RPBE on r2SCAN+rVV10 geometries run on one rhodium atom on an unsupported 1T-phase PtSe₂ monolayer with one selenium vacancy on the upper side (remark: not checked against measurements; from below, a trap on the path costs more to leave) finished: barrier to pass through the sheet from where it lands (from above) = 2.10 eV, barrier to pass through the sheet from where it lands (from below) = 1.22 eV
PBEsol on r2SCAN+rVV10 geometries run on the 180° domain wall on (21-30) in wurtzite Al0.500Ga0.500N, an IDB* with a kink every 2½ cells, whose step moves those kinks, one random arrangement of 216 sites (remark: not checked against measurements) finished: wall energy = 330 mJ/m²
ωB97M-V//ωB97X-D3(BJ) run on gas-phase dissociation GaMe3(NH3)⁻ (in loosely held pieces) → GaMe2(NH3) + CH3⁻ (remark: not checked against measurements; the ion is at best metastable; a dipole-bound anion wouldn't show in this basis) finished: dissociation energy at 0 K = 2.63 eV
harmonic transition-state theory on r2SCAN+rVV10//rev-vdW-DF2 run on the reaction Sc(acac)3* + H* → Sc(acac)2* + Hacac* on Al/Sc-terminated Al3Sc(111), Hacac: acetylacetone (enol), acac: acetylacetonate (remark: the same calculation in rev-vdW-DF2 missed its lab check on barriers; DFT didn't follow the whole path) finished: log10 of the forward rate constant in s⁻¹ (200 °C, per site at unit coverages) = -8.5, log10 of the forward rate constant in s⁻¹ (300 °C, per site at unit coverages) = -4.7, log10 of the forward rate constant in s⁻¹ (400 °C, per site at unit coverages) = -2.0, log10 of the backward rate constant in s⁻¹ (300 °C, per site at unit coverages) = 7.8
ωB97M-V//r2SCAN+rVV10 run on hydroxylated ZrO₂(-111) in the monoclinic phase, with 4.5 bridging OH/nm², MoO2Br2 adsorbed, 1.33 nm² cell (remark: not checked against measurements; includes a rearrangement of the surface; the adsorbed molecule has a nearly broken bond) finished: molecular adsorption energy (negative if bound) = -2.77 eV
HSE06 on r2SCAN geometries run on amorphous In-Ga-Zn oxide (In:Ga:Zn = 1:1:2), Zn atom (bonded to 4 O at 1.88 to 2.14 Å), defect-free, quenched sample 2 (remark: such values missed their lab check; a learned potential made the glass; the sign means little, as η is near 1) finished: quadrupole coupling C_Q of ⁶⁷Zn = -25.7 MHz
PBEsol on HSE06 geometries run on m-hafnium oxide, substitutional Y impurity at the Hf site, charge +1, spin 1, about C1 symmetry, nucleus: O with 2 Hf at 2.04 to 2.25 Å and 1 Y at 2.27 Å, 2.81 Å from the atom with the most spin (remark: a lower, rearranged state exists) finished: isotropic ¹⁷O hyperfine coupling a = -17.4 MHz, axial ¹⁷O hyperfine coupling b (A∥ = a + 2b) = -26.8 MHz, quadrupole coupling eQVzz/h of ¹⁷O = -5.66 MHz, net spin on the atom (in its Voronoi cell) = 0.440 electrons
HSE06-D3(BJ)//r2SCAN+rVV10 run on AlN(0001) with 3/4 ML NH₂ and 1/4 ML NH₃ on the top-layer Al atoms, reaction N-H* + Hf(OtBu)4 → N-Hf(OtBu)3* + tBuOH (Hf(OtBu)4 = tetrakis(tert-butoxo)hafnium), 1.00 nm² cell (remark: r2SCAN+rVV10 missed its lab check on barriers; crowded by its periodic images; the polar slab has an unscreened field) finished: activation barrier (from the adsorbed state) = 1.19 eV, transition-state energy (relative to the separated reactants) = 0.03 eV
ωB97M-V//ωB97X-D3(BJ) run on NH₂ elimination from gaseous WCl₂(NH₂)⁺ yielding WCl₂⁺ (remark: not checked against measurements; a ground state's spin is unsure) finished: dissociation energy at 0 K = 4.62 eV
LAK ΔSCF on r2SCAN geometries run on amorphous form of Ga₂O₃, Ga atom (neighbours O at 1.84, 1.89 and 1.90 Å; H at 1.56 Å; nearest metal Ga at 3.03 Å; 1.56 Å from the defect) at an O vacancy holding one H (charge +1; as H on metal; the missing O was bonded to 3 Ga; nearest metals Ga at 1.9 Å, Ga at 2.2 Å, Ga at 2.3 Å, Ga at 3.3 Å and Ga at 3.7 Å) (remark: not checked against measurements; a learned potential made the glass; without the cell's charged background, about 0.2 eV higher per unit of positive charge) finished: core-level Ga 2p binding-energy shift (relative to its element's mean in the defect-free film) = 0.29 eV
DFT-HSE06 run on ordered InAs₀.₂₅P₀.₇₅ (P-43m, #215), substitutional B impurity at the P site, an ordered alloy (remark: not converged with the cell's size) finished: transition level above valence band (0/-1) = 0.15 eV, transition level below conduction band (0/-1) = 1.00 eV
scalar-relativistic r2SCAN run on Ni + Ga system (two neutral atoms in free space), lowest electronic state found finished: highest occupied orbital energy (0.6 Å apart) = -3.23 eV, highest occupied orbital energy (0.7 Å apart) = -6.81 eV, highest occupied orbital energy (0.8 Å apart) = -5.75 eV, highest occupied orbital energy (0.9 Å apart) = -5.67 eV, highest occupied orbital energy (1 Å apart) = -4.95 eV, highest occupied orbital energy (1.1 Å apart) = -3.87 eV
ωB97M-V/SMD//B3LYP-D4 with 12 explicit outer waters run on [NiF₃(H₂O)₃]⁻ = [NiF₃(OH)(H₂O)₂]²⁻ + H⁺ (aqueous) (remark: this method missed its lab check; the method's mean absolute error on like measurements is 1.6 log units; a species may have a lower form) finished: pKa at 25 °C = 12.4, standard Gibbs energy of reaction at 25 °C = 71.0 kJ/mol
HSEsol run on B1 magnesium oxide, H interstitial paired with a Mg monovacancy, in its lowest form at each charge (remark: not checked against measurements) finished: transition level above valence band (+1/0) = 0.19 eV, pressure coefficient of the transition level's height above the valence band (+1/0) = -4 meV/GPa, pressure coefficient of the transition level's depth below the conduction band (+1/0) = 68 meV/GPa
r2SCAN+rVV10 run on Si-doped Ir(111)/bilayer graphene coincidence interface, one solute atom per 0.83 nm², matched at 13:16 surface cells, rotated by 13.9°, graphene strained by -0.5% and -0.5% (remark: not checked against measurements; an idealized interface, with no sites tried inside the graphene) finished: free-surface segregation energy from a substitutional site in bulk Ir (negative if bound) (solute on the Ir fracture surface) = -1.02 eV
PBE0-D3(BJ) run on gas-phase reaction SiH3(NMe2) + NH3 → SiH2(NH2)(NMe2) + H2 (remark: not checked against measurements; the barrier from the reactants' complex may be much higher) finished: activation enthalpy at 298 K (one step, from separated reactants) = 130.2 kJ/mol, activation entropy at 298 K and 1 bar (one step, from separated reactants) = -157 J/(mol K)
HSE06 + Boltzmann transport with a constant relaxation time run on LaPd2Ga2 (P4/nmm), r2SCAN structure (remark: the same calculation in r2SCAN missed its lab check on Hall coefficients for a constant mean free path; a lower, magnetic state may exist; the mean Hall coefficient's sign depends on the scattering that is assumed; so anisotropic that a polycrystal's value can lie far from the mean) finished: ordinary weak-field Hall coefficient at 295 K (negative if electron-like) (field along a) = 0.551 ×10⁻¹⁰ m³/C, ordinary weak-field Hall coefficient at 295 K (negative if electron-like) (field along c) = 1.41 ×10⁻¹⁰ m³/C, ordinary weak-field Hall coefficient at 295 K (negative if electron-like) (averaged over directions) = 0.836 ×10⁻¹⁰ m³/C
HSE06 on r2SCAN+rVV10 geometries run on La in place of Hf at the 180° domain wall on (010) in polar orthorhombic (Pca21) Hf0.5Zr0.5O2, with the tetragonal pattern kept and the polar layers in register, cations ordered in planes that alternate along c, charge -1, defect at (0, 0, 0) of the non-polar parent's cell, one defect per 53 Å² of wall, wall moving with oxygen staying in its cation tetrahedron (remark: not checked against measurements) finished: barrier for the same area of wall without the defect = 0.145 eV
HISS run on Cl-doped amorphous Ga-Zn-O (one Cl_O, Ga:Zn = 1:2), at an O site originally bonded to Zn at 1.90 Å, Zn at 1.92 Å, Zn at 1.95 Å, Zn at 2.04 Å, Fermi level at the conduction band minimum, against ½Cl2 and ½O2 (remark: a learned potential made the glass; not checked against measurements; one site in one model; includes a lasting rearrangement of the glass) finished: formation energy (charge +1) = 2.17 eV
DFT-r2SCAN run on the Σ41 (540)[001] symmetric tilt grain boundary in fcc Ir (remark: this method missed its lab check) finished: grain boundary energy = 1.605 J/m², excess volume per area = 0.30 Å
PBE0-D3(BJ)//ωB97X-D3(BJ) run on I-atom loss on electron ionization of gaseous RuOI (products: RuO⁺ + I + 2 e⁻) (remark: not checked against measurements; includes a large, rough spin-orbit shift; a ground state's spin is unsure) finished: thermochemical threshold energy at 0 K = 11.36 eV
r2SCAN+rVV10 run on OH-terminated SiO₂(101) (α-cristobalite, single silanols, 4.9 OH nm⁻²), etch step (*O)2HfF2 + HF(g) → (*O)HfF3 + *OH (HF breaking the Hf-O back bond; once the site has reacted with 1 HF; Hf in place of the reacting Si atom; the site also has a dative bond to *OH), 1.63 nm² cell (remark: not checked against measurements) finished: adsorption energy before reaction (negative if bound) = -0.78 eV, reaction energy (from the separated reactants to the product) = -0.65 eV
B3LYP-D4/C-PCM run on the aqueous cleavage of the Si-O bond of Si(NHSiH3)2(OH)-OSiH3 (a cluster model of silicon oxynitride) by OH⁻, 3 further explicit waters, etchant at 1 mol/L, associative path (remark: this method missed its lab check) finished: Gibbs energy rise at 25 °C (between the two points that set ωB97M-V's barrier) = 52.1 kJ/mol
ωB97X-D3(BJ) run on gaseous Al(acac)2, name: bis(acetylacetonato)aluminium finished: shortest Al-O distance (center to ligand) = 1.719 Å, longest Al-O distance (center to ligand) = 1.803 Å, smallest O-Al-O angle = 96 degrees, largest O-Al-O angle = 113 degrees